At the HSE06 hybrid DFT level, H interstitial in 3:1:2 (In:Al:Zn) amorphous In-Al-Zn oxide (simulation cell of 154 atoms, sample ID 6, Fermi level at the conduction band bottom, energies vs. ½H2) (remark: a learned potential made the glass; not checked against measurements) shows a formation energy of the most favorable site in the +1 charge state of -0.95 eV and a ΔEf(q = -1) at the lowest-energy site, with q = -1 limited to the hydride of 0.71 eV.